Simulation summary

shorted FeCAP made of (111)-oriented Pca21 HfO2 and Ru(0001) electrodes, 6 cation planes thick, hcp Ru strained to fit the film, abrupt single-domain model, polarization counted from cubic fluorite, with 1/2 O removed for each outermost cation at its top interface, polarized toward the top interface, at the interface that the polarization points toward; r2SCAN+rVV10 (remark: not checked against measurements); distance from the film's outermost cations to the electrode's first plane 2.46 Å; buckling of the electrode's first plane 0.15 Å; Bader charge of the nearer half of the electrode -3.98 e/nm²; mean Bader charge of the film's outermost O -1.27 e; greatest height of the film's O beyond its outermost cations 0.39 Å
shorted FeCAP made of (001)-oriented Pca21 HfO2 and W(110) electrodes, 8 cation planes thick, bcc W strained to fit the film, abrupt single-domain model, polarization counted from cubic fluorite, with 1/2 N added for each outermost cation at its top interface, polarized away from the top interface, at the interface that the polarization points toward; r2SCAN+rVV10 (remark: not checked against measurements); distance from the film's outermost cations to the electrode's first plane 2.55 Å; buckling of the electrode's first plane 0.34 Å; Bader charge of the nearer half of the electrode -0.12 e/nm²; mean Bader charge of the film's outermost O -1.26 e; greatest height of the film's O beyond its outermost cations 0.87 Å